Computed values

We ran r²SCAN on HSE06 geometries on the zirconium–hafnium complex (Zr_Al–Hf_Al) in α-aluminium oxide (charge +1, spin 1/2, about C3 symmetry) and found that its total spin population on the Al atoms is 0.02 electrons, its total spin population on the Hf atoms is 0.26 electrons, its total spin population on the O atoms is 0.29 electrons and its total spin population on the Zr atoms is 0.42 electrons.